According to PBE+D3(BJ), monoclinic HfCl4 (hafnium tetrachloride) (P2/c) (+2% uniaxial strain along [100]) has a longest Cl bond length in the first coordination shell of 2.645 angstrom and a mean strain normal to the load axis of -0.575 %.
At the PBE+D3(BJ) level, trigonal WSTe (P-3m1) shows a volume of 20.7 Å³/atom.